When FeCo3N in R-3m is calculated with PBEsol, the magnetic moment is 1.46 μB/atom.
We ran r2SCAN+D4 on a sheet of CuSO4 in P21/m (2 layers) (remark: not the ground state) and found that its magnetic moment is 0.17 μB/atom.
We ran PBEsol on a (11-20) slab of titanium iron cobalt antimonide Ti$_{2}$FeCoSb$_{2}$ in R3m (4.1 Å thick film) (remark: doubtful: the smearing may have much effect on the result) and found that its magnetic moment is 0.16 μB/atom.
When a (110) slab of Sc-Zr-Ru-Fe compound ScZrRuFe in F-43m (8.9 Å thick film) is calculated with HSE03, the magnetic moment is 0.48 μB/atom.
We ran r²SCAN on a (010) slab of Co-Pt-Ni compound Co$_{2}$PtNi$_{4}$ in Imm2 (7.0 Å thick film) and found that its magnetic moment is 1.03 μB/atom.
We ran PBEsol on a (100) slab of cerium nickel phosphide CeNi$_{2}$P$_{2}$ in I4/mmm (3.9 Å thick film) and found that its magnetic moment is 0.21 μB/atom.
We ran LDA on the (100) SrCo$_{2}$PAs surface in I4mm (7.6 Å thick film) and found that its magnetic moment is 0.00 μB/atom.
We ran HSE06 on the (11-20) surface of CoNi5 in P-6m2 (4.9 Å film) (remark: doubtful: the run may have ended in a false, metastable or unconverged electronic or spin state) and found that its magnetic moment is 1.10 μB/atom.
We ran rSCAN on Mg2Ga2AlVS6Se2 in Cm and found that its magnetic moment is 0.14 μB/atom.
We ran HSE12s on the (100) surface of WV2O6 in P42/mnm (7.0 Å film) (remark: doubtful: the run may have ended in a false, metastable or unconverged electronic or spin state) and found that its magnetic moment is 0.37 μB/atom.
We ran PBEsol on a (100) film of Sr2RhCuO6 (about 10 Å thick, with C for the outermost O) (remark: doubtful) and found that its magnetic moment is 0.09 μB/atom.
We ran MS-PBEl on FeCuO3 in R-3 (remark: not the ground state) and found that its magnetic moment is 0.60 μB/atom.
We ran HSEsol on the (111) surface of RhNi3 in Pm-3m (4.1 Å film) (remark: doubtful: the run may have ended in a false, metastable or unconverged electronic or spin state) and found that its magnetic moment is 0.97 μB/atom.
When the (010) surface of MnPt6Zn5 in Cmmm (6.0 Å film) is calculated with r²SCAN (remark: not the ground state), the magnetic moment is 0.39 μB/atom.
When a (0001) slab of Fe-Co-Al compound Fe$_{4}$CoAl$_{2}$ in R-3m (11.5 Å thick film) is calculated with HSE06, the magnetic moment is 1.77 μB/atom.
We ran N12 on the lanthanum nickel oxide La$_{2}$NiO$_{4}$ in Cmce and found that its magnetic moment is 0.08 μB/atom.